Computed values

compound, symmetry, case, functional, remark, result
zinc-blende GeSi, F-43m, "Ni-on-Ge substitution, with the pure elements as reservoirs", rev-vdW-DF2 with HSE06 band edges, not checked against measurements, defect formation energy with E_F halfway between the VBM and CBM 1.02 eV; defect charge state q (E_F at midgap) -1 e
MgAl2O4 spinel, Fd-3m, "interstitial Cu, with the pure elements as reservoirs", r2SCAN with HSE06 band edges, a lower state may be missing; not checked against measurements, defect formation energy with E_F halfway between the VBM and CBM 4.72 eV; defect charge state q (E_F at midgap) 1 e
polar orthorhombic HfO2, Pca2_1, "Sc-on-Hf substitution, with the pure elements as reservoirs", r2SCAN with HSE06 band edges, not checked against measurements, defect formation energy with E_F halfway between the VBM and CBM 0.62 eV; defect charge state q (E_F at midgap) -1 e
diamond-cubic Ge, Fd-3m, "Re at a substitutional site, with the pure elements as reservoirs", r2SCAN with HSE06 band edges, an unsure finite-size correction; not checked against measurements, defect formation energy with E_F halfway between the VBM and CBM 2.67 eV; defect charge state q (E_F at midgap) -1 e
rutile SnO2, P4_2/mnm, "Y-on-Sn substitution, with the pure elements as reservoirs", rev-vdW-DF2 with HSE06 band edges, not checked against measurements, defect formation energy with E_F halfway between the VBM and CBM -2.58 eV; defect charge state q (E_F at midgap) -1 e
YAG (Y3Al5O12), Ia-3d, "interstitial Zn, with the pure elements as reservoirs", HSE06, a lower state may be missing; not checked against measurements, "defect formation energy with E_F halfway between the VBM and CBM 3.12 eV; defect charge state q (E_F at midgap) 2 e; E_f(q = +2, E_F = E_VBM) -3.17 eV; E_f(q = 0, E_F = E_VBM) 7.65 eV"
HfZrO4, Cmmm, "P on Zr's site, with the pure elements as reservoirs", HSE06, a hybrid suits this metal reservoir poorly; not checked against measurements, "defect formation energy with E_F halfway between the VBM and CBM 6.35 eV; defect charge state q (E_F at midgap) 1 e; E_f(q = +1, E_F = E_VBM) 3.69 eV; E_f(q = -1, E_F = E_VBM) 10.88 eV"
Dy2O3, Ia-3, "interstitial Cl, with the pure elements as reservoirs", rev-vdW-DF2 with HSE06 band edges, a lower state may be missing; the guest may have taken a host atom's site; the guest's 4f shell is frozen; not checked against measurements, defect formation energy with E_F halfway between the VBM and CBM 1.54 eV; defect charge state q (E_F at midgap) -1 e
1T-HfS2, P-3m1, "Ru-on-Hf substitution, with the pure elements as reservoirs", HSE06, a hybrid suits this metal reservoir poorly; not checked against measurements, "defect formation energy with E_F halfway between the VBM and CBM 4.57 eV; defect charge state q (E_F at midgap) -1 e; E_f(q = 0, E_F = E_VBM) 4.89 eV; E_f(q = -1, E_F = E_VBM) 5.48 eV; E_f(q = -2, E_F = E_VBM) 6.78 eV"
ZnInGaO4, R3m, "Si-on-Ga substitution, with the pure elements as reservoirs", HSE06, not checked against measurements, "defect formation energy with E_F halfway between the VBM and CBM -2.85 eV; defect charge state q (E_F at midgap) 1 e; E_f(q = +1, E_F = E_VBM) -4.37 eV"
monoclinic ZrO2, P2_1/c, "C-on-Zr substitution, with the pure elements as reservoirs", HSE06, a hybrid suits this metal reservoir poorly; not checked against measurements, "defect formation energy with E_F halfway between the VBM and CBM 8.68 eV; defect charge state q (E_F at midgap) 0.00 e; E_f(q = 0, E_F = E_VBM) 8.68 eV; E_f(q = -2, E_F = E_VBM) 18.16 eV"
4H-SiC, -, "Ba-on-Si substitution, on the 2a site with 4 C neighbours at a mean 1.88 Å, with the pure elements as reservoirs", rev-vdW-DF2 with HSE06 band edges, not converged with the cell's size; not checked against measurements, defect formation energy with E_F halfway between the VBM and CBM 8.77 eV; defect charge state q (E_F at midgap) -1 e